Computed values

Calculations on Ga<sub>6</sub>CdZn<sub>2</sub>Hf<sub>3</sub> (C2/m, No. 12) with WC (remark: doubtful: it includes the strain energy of another functional's geometry) yield a mixing energy relative to HfZnGa<sub>2</sub> and HfCdGa<sub>2</sub> in the P4/mmm structure of 8.275 meV/atom.